Calculated properties

[r²SCAN+rVV10] initially bare α-Al2O3(1-102), after replacing 0.8 O per nm² by S, surface unit cell of 1.22 nm² (remark: from a provisional projection): mean ICOHP of the intact Al–O back bonds before modification, for surface Al bonded to 1 S of the added atoms = -4.73 eV, ICOHP_avg,after of retained Al–O back bonds for surface Al coordinated by 1 added S = -4.58 eV
[r²SCAN+rVV10] initially bare (110)-oriented rutile GeO2 after replacement of 1.9 × 10¹⁴ O atoms/cm² with 2 F per atom removed, surface unit cell of 1.07 nm² (remark: from a provisional projection; sensitive to the slab's thickness): mean ICOHP of the intact Ge–O back bonds before modification, for surface Ge bonded to 1 F of the added atoms = -5.55 eV, ICOHP_avg,after of retained Ge–O back bonds for surface Ge coordinated by 1 added F = -5.72 eV
[r²SCAN+rVV10] anatase TiO2(001) after O-to-Cl exchange of 3.1 O atoms/nm² (2 Cl per O removed), starting from the clean surface, surface unit cell of 1.28 nm² (remark: a rebuilt layer, which a real surface needn't reach; from a provisional projection; the starting surface has a lower form): mean ICOHP of the intact Ti–O back bonds before modification, for surface Ti bonded to 1 Cl of the added atoms = -4.59 eV, ICOHP_avg,after of retained Ti–O back bonds for surface Ti coordinated by 1 added Cl = -4.67 eV
[r²SCAN+rVV10] HCl/hydroxylated Y2O3(111) (bixbyite, 2.1 HCl per nm² adsorbed on a surface with 3.1 bridging OH per nm²), surface unit cell of 1.94 nm² (remark: a rebuilt layer, which a real surface needn't reach; from a provisional projection): mean ICOHP of the intact Y–O back bonds before modification, for surface Y bonded to 1 Cl of the added atoms = -3.38 eV, ICOHP_avg,after of retained Y–O back bonds for surface Y coordinated by 1 added Cl = -3.30 eV
[r²SCAN+rVV10] bare ZrO2(001) (monoclinic, rearranged, 5.6 O replaced per nm², 2 Br added per O removed), surface unit cell of 1.07 nm² (remark: a rebuilt layer, which a real surface needn't reach; from a provisional projection): initial mean ICOHP of the Zr–O back bonds that survive modification, for surface Zr that ends up lifted and bonded to 6 added Br = -5.85 eV, bond-averaged ICOHP after modification between a lifted surface Zr bound to 6 added Br and the O neighbours to which it is still back-bonded = -4.94 eV